Computed values

HISS predicts that a neutral Ta vacancy (next to 5 Pd and 9 Ta) in Ta3Pd2 [I4/mmm] (25-atom cell) has a DOS near EF (about ±0.4 eV) of 0.567 states/eV per atom.
HISS gives a N substitutional on S (N_S) (5-fold site) in RhCo8S8 [I4/mmm, no. 139] (1 out of 16) (remark: doubtful: the cell isn't fully relaxed) a DOS near EF (about ±0.4 eV) of 0.110 states/eV per atom.